First-principles data

Measurements on TeO2 (P41212) find a formation enthalpy of -77.1 kcal/mol (298 K). r2SCAN+D4 predicts that TeO₂ (tellurium dioxide) (P4̄2₁m, tetragonal) has an E_form of -1.08 eV atom⁻¹.